We ran r2SCAN on interstitial Si near the interface of SiO2 on Si(001) (model 3) (1.0 Å into the amorphous SiO2 from interface 1, bonded to 3 O at charge +2, bonded to 1 H + 3 Si at charge 0, Fermi level at the VBM of Si, against Si) (remark: one site in one model; includes a wider rearrangement of the stack; the defect moves or rebonds away from this site; not checked against measurements) and found that its formation energy of the 0 charge state is 1.14 eV. We ran r²SCAN on HSE06 geometries on a Ca–Y defect pair (Ca_Al–Y_Al) in sapphire (Al2O3) (q = 0, S = 1/2, approximately C1 symmetry) and found that its summed spin population Σρ(Al) is -0.02 electrons, its summed spin population Σρ(Ca) is 0.00 electrons, its summed spin population Σρ(O) is 1.01 electrons and its summed spin population Σρ(Y) is 0.01 electrons. We ran rev-vdW-DF2 on NH2NH on the (111) face of iridium precovered by N,N′-dimethylacetamidinate at 2.5 per nm² (1.61 nm² cell, Me-amd: N,N'-dimethylacetamidinate) (remark: this method missed its lab check on clean surfaces; the clean surface's cell may differ in width) and found that its ΔΔE_ads vs. clean surface (positive = weaker binding) is 0.56 eV. We ran r²SCAN ΔSCF on r²SCAN+rVV10 geometries on an O atom (in C3H8O2Ti; bonded to H and Ti; accepting an H bond from O, donating an H bond to O) of the adsorbed product of the step (O)2Ti(OiPr)2* + H2O → (O)2Ti(OH)(OiPr)* + iPrOH (earlier: Ti(OiPr)4 binds at O-H and loses OiPr as iPrOH, then the grafted group loses OiPr as iPrOH to another O-H) on OH-terminated anatase TiO2(001) (4.7 terminal OH nm⁻²) (coverage = 0.78/nm2) (remark: not checked against measurements; the real surface's full reconstruction is left out; the product may have lower forms) and found that its E_B(O 1s) − E_B(O 1s of O bonded to 2 H in gas-phase H2O) is -3.35 eV, its initial-state part of BE(O 1s) − BE(1s of O bonded to 2 H in H2O gas) is 0.24 eV and its screening contribution to the O 1s binding energy shift with respect to O bound to 2 H atoms in gaseous H2O is -3.59 eV. We ran LAK on r²SCAN geometries on germanium (space group Fd-3m) substitutionally doped with vanadium to 6.8×10²⁰ atoms/cm³ (1.56 atomic percent) (neutral dopants in a periodic supercell, undoped r2SCAN lattice parameters, without SOC, CBM taken at L) (remark: not checked against measurements) and found that its change in energy on doping of the lowest minority-spin level arising from the splitting of the conduction band edge is 0.057 eV, its minority-spin CB edge spectral weight in the lowest split component is 80 %, its energy shift on doping of the second-lowest component of the split conduction band minimum in the minority-spin channel is 0.339 eV and its spectral weight of the second-lowest minority-spin level derived from the conduction-band edge is 8 %. When polar orthorhombic Hf0.5Zr0.5O2 (space group 29) with cation-site Ba at 3.12% and compensating O vacancies on 1.56% of the O sublattice (lattice-matched to the polar phase's (111) plane under +1% biaxial strain, own minimum-energy orientation, cation disorder from a single Zr16Hf15BaO63 SQS) is calculated with LDA (remark: not checked against measurements), the computed band-gap energy (counting any defect levels) is 3.78 eV. We ran r²SCAN molecular dynamics on the recoil ejection of Cl from the surface of clean Mo(100) + 5.1 Cl/nm² (single trajectory, topmost Cl bonded to 2 Mo atoms of the slab and given 4.962 eV of kinetic energy along the outward normal, 0.79 nm² supercell, T = 0 K) and found that its potential energy change at 10.16 fs is 0.76 eV, its potential energy change at 22.25 fs is 1.93 eV, its potential energy change at 36.76 fs is 2.88 eV, its potential energy change at 51.25 fs is 3.45 eV and its potential energy change at 71.91 fs is 3.86 eV. When Zr on Hf's site next to interstitial H in HfO2 [Pca21] (charge -1, C1 symmetry, local vibrational mode: the 2nd highest of 3) is calculated with r2SCAN, the harm. freq. is 1345 cm-1 and the wavenumber ν̃ in the harmonic approximation for ²H on the defect's H site is 970 cm-1. We ran rev-vdW-DF2 on Si3H8 adsorbed on Si-terminated PtSi(011) (axes b < a < c) precovered with 3.8 CH3 per nm² (1.58 nm² cell) (remark: this method missed its lab check on clean surfaces) and found that its chemisorption or physisorption energy (negative if bound) is -0.53 eV and its ΔΔE_ads vs. clean surface (positive = weaker binding) is -0.05 eV. We ran r²SCAN+rVV10 on a free-standing (-111) film of 6 cation layers cut from monoclinic (P21/c) ZrO2 (2×1 cell, bare, doped with 1 Si for Zr per 89 Å² cell, dopants in the outermost cation layer) (remark: this method missed its lab check) and found that its segregation energy, E(Si at this site) − E(Si at slab center) is -1.342 eV per Si. We ran RPBE//r²SCAN+rVV10 on the etch reaction BaF2(s) + NH3(g) → BaF2(NH3)(g) of bulk BaF2 [Fm-3m] (remark: only r2SCAN+rVV10 has a lab check's verdict) and found that its net reaction energy per atom removed is 2.29 eV. When HF-induced splitting of WO2(OH)-OWO2OH (WO3 model cluster) at its W–O bond under aqueous conditions (1 explicit waters added, 1 mol/L etchant, incoming group attaches to the metal first) is calculated with PBE0-D3(BJ)/SMD//B3LYP-D4 (remark: this method missed its lab check; includes the metal's uptake of water; the metal may hold too few waters; forms with a further bridge, which can be much lower, were left out), the complexation free energy at 25 °C (reactant complex minus separated reactants) is 8.4 kJ mol⁻¹, the activation free energy ΔG‡ from the isolated reactants to TS1 at 25 °C (H transfer with formation of the W-F bond) is 25.9 kJ mol⁻¹, the ΔG(separated reactants → intermediate) at 25 °C, with the bond still intact and a new ligand other than water on the metal is -25.3 kJ mol⁻¹ and the Gibbs energy ΔG of the post-reactive complex relative to the reactants at infinite separation (25 °C) is 6.0 kJ mol⁻¹. We ran HSE06-D3(BJ)//r²SCAN+rVV10 on the reaction O-H* + O-Fe(iPr-amd)* → (O)2Fe* + HiPr-amd (later ligand exchange; following O-H* + Fe(iPr-amd)2 → O-Fe(iPr-amd)* + HiPr-amd; the grafted Fe is bonded to one O of the surface; iPr-amd = N,N'-diisopropylacetamidinato) on amorphous SiO2 surface bearing 4.1 OH groups per nm² (1.45 nm² supercell) (remark: not checked against measurements; one patch of a glass that a learned potential made) and found that its ΔE_r at the best site identified, products at infinite separation is 1.32 eV. When the gas-phase ligand exchange Ir(Me-amd)(CO)2 + SiH3N(CH3)2 → Ir(N(CH3)2)(CO)2 + SiH3N(C(CH3)(NCH3))(CH3) (Me-amd: N,N'-dimethylacetamidinate) is calculated with transition-state theory with Eckart tunneling on ωB97M-V//ωB97X-D3(BJ) (remark: not checked against measurements; a far lower saddle may exist), the log10 of the reaction efficiency k/k_coll at 100 °C in the high-pressure limit is -17.0, the log10 of the reaction efficiency k/k_coll at 200 °C in the high-pressure limit is -15.1, the log10 of the reaction efficiency k/k_coll at 300 °C in the high-pressure limit is -13.7 and the log10 of the reaction efficiency k/k_coll at 400 °C in the high-pressure limit is -12.8. We ran ωB97M-V/SMD//B3LYP-D4 on the aqueous cleavage of the In-P bond of In(OH)2(H2O)-PH2 (a cluster model of InP) by OH⁻ (3 further explicit waters, etchant at 1 mol/L, hydrolysis) (remark: this method missed its lab check; the metal has fewer neighbors than in many solids, so may react far more easily than its film; the metal may hold too few waters; ωB97M-V's barriers on metals are below measured ones) and found that its Gibbs energy of activation at 25 °C taken as the largest increase from the reactants or any preceding minimum is 103.9 kJ mol⁻¹ and its decadic logarithm of the Eyring–Polanyi rate per bond in s⁻¹ at 25 °C with etchant at 1 mol dm⁻³ is -5.4. When the reaction Al-O + NH3 → Al-NH2 + H-O of one molecule with one Al-O bond in LaAlO3 glass (after reaction, 1.79 Å bond chosen as representative, attacked AlO_4 site, leaving O bound to 2 Al and 1 La at 93° and 126° to the reacting bond) is calculated with r²SCAN+rVV10 (remark: a learned potential made the glass; other bonds change too; the attacked bond doesn't fully break), the distance between the attacked Al and the leaving O is 1.90 angstrom, the Al–N_mol distance at the attacked Al is 1.88 angstrom, the distance of the transferred hydrogen atom from the molecule's nitrogen atom is 3.13 angstrom and the interatomic distance between the departing O and the migrating H is 1.08 angstrom.